DFT results

C10H7I2NO3S (space group P-1) / r²SCAN+D3(BJ) (remark: doubtful) / mh* (harmonic average over directions) 4.185 m_0
RbAuS2 (space group Cmcm) / TPSS (remark: doubtful) / mh* (harmonic average over directions) 1.271 m_0
Zn2Sb2O7 (space group C2/m), ε_[001] = +2.4%, uniaxial / HSE06 (remark: doubtful) / mh* (harmonic average over directions) 2.945 m_0
1T-HfS2 (space group P-3m1), -1% uniaxial strain along [0001] / r²SCAN+D3(BJ) / mh* (harmonic average over directions) 0.763 m_0 / E_strain 0.359 meV per atom / axial stress under uniaxial loading (tensile positive) -0.405 GPa
GeSi5 (space group P-3m1), ε_[0001] = +2%, uniaxial / LDA (remark: doubtful: the gap is so narrow that the bands may be inverted) / mh* (harmonic average over directions) 0.178 m_0
C2H18CdN2O12S2 (space group P-1), +1.6% equibiaxial strain in (001) / r²SCAN+D3(BJ) (remark: doubtful) / mh* (harmonic average over directions) 4.138 m_0
GaAl3BN5 (space group R3m) / TASK / mh* (harmonic average over directions) 0.678 m_0
Al3GaS4F4 (space group P3m1) / r²SCAN+D3(BJ) / mh* (harmonic average over directions) 1.951 m_0 / Hill shear modulus 20.07 GPa / VRH-averaged elastic modulus E 50.69 GPa / C11 103.0 GPa / C12 33.92 GPa
Au2GaAsSe4 (space group I-4) / HSE06 (remark: doubtful) / mh* (harmonic average over directions) 1.136 m_0
Lu2Si2O7 (space group C2/m), +3.38% shear strain between [001] and [010] / r²SCAN / mh* (harmonic average over directions) 2.661 m_0 / E_strain 3.534 meV per atom / tangential stress 2.673 GPa
C5H5NS3 (space group P-1) / optPBE-vdW / mh* (harmonic average over directions) 3.851 m_0
B-Ta2O5 / LAK / mh* (harmonic average over directions) 3.781 m_0
lead hafnium oxide (Pb2Hf7O16) (space group R-3), +1.8% [1-100]/[0001] shear strain / r²SCAN (remark: doubtful) / mh* (harmonic average over directions) 1.059 m_0
AgC2N3 (space group Pnma), +1.2% equibiaxial strain in (100) / PBEsol (remark: doubtful) / mh* (harmonic average over directions) 1.234 m_0
BaLaPSe (space group R3m), fixed SrLaPSe cell / r²SCAN / mh* (harmonic average over directions) 0.669 m_0
Mg2Mn2S3Se (space group R3m), on the lattice of Mg2Cd2S3Se / PBEsol / mh* (harmonic average over directions) 0.419 m_0 / maximum site-projected spin moment 4.337 μB
ordered Cd0.8Zn0.2S (space group I-4m2) / BEEF-vdW / mh* (harmonic average over directions) 0.330 m_0 / Hill shear modulus 18.20 GPa / VRH-averaged elastic modulus E 49.02 GPa / C11 83.43 GPa / C12 29.04 GPa
Cu2CdSiTe4 (space group Ama2), +6.75% [100]/[010] shear strain / PBEsol (remark: doubtful: the gap is so narrow that the bands may be inverted) / mh* (harmonic average over directions) 0.123 m_0
LaScAl2O6 (space group Imm2), +1.6% biaxial strain in the (001) plane / r²SCAN / mh* (harmonic average over directions) 1.228 m_0 / E_strain 5.913 meV per atom / average in-plane stress (tensile positive) 5.932 GPa
strontium hafnium oxide (Sr4Hf3O10) (space group I4/mmm), at 10 GPa / PBEsol / mh* (harmonic average over directions) 1.293 m_0
Zr3Pt2S7Se3 (space group P3m1) / r²SCAN+D3(BJ) (remark: doubtful: the gap is so narrow that the bands may be inverted) / mh* (harmonic average over directions) 0.272 m_0
barium magnesium fluoride (BaMgF4) (space group Cmcm), ε_[010] = +3%, uniaxial / LDA (remark: doubtful) / mh* (harmonic average over directions) 8.001 m_0
pyrochlore La2Sn2O7, -3% uniaxial deformation along [001], cell otherwise fixed / WC / mh* (harmonic average over directions) 0.994 m_0
Sc3BiTe5Se (space group P2_1/m) / r²SCAN / mh* (harmonic average over directions) 0.451 m_0